cubic perovskite SrNbO₃ (-0.5% biaxial strain in the (001) plane) was studied in DFT-PBE, where its energy relative to the unstrained cell equals 0.834 meV/atom and its mean in-plane stress, positive in tension equals -1.826 GPa. ordered Ge₀.₁₂₅Si₀.₈₇₅ (I4̄2m) (-1% biaxial strain in the (001) plane) was studied in DFT-PBE, where its lattice constant a equals 5.453 Å, its lattice constant c equals 11.10 Å, its density equals 2.710 g/cm³, its mean distance to the nearest neighbour equals 2.367 Å, its shortest distance from Ge to its first shell of neighbours equals 2.413 Å and its longest distance from Ge to its first shell of neighbours equals 2.413 Å.